Computed values

O bound to the Ir vacancy in IrSi (Pnma, #62) (O next to 2 Si and 1 Ir) was studied in r2SCAN+rVV10 on rescaled r2SCAN geometries (remark: not checked against measurements), where its Eb of interstitial O to the vacancy (no ZPE, Eb > 0 for attraction) equals 2.41 eV and its O–vacancy binding energy (relative to interstitial O, positive for attraction, with r2SCAN ZPE correction) equals 2.42 eV.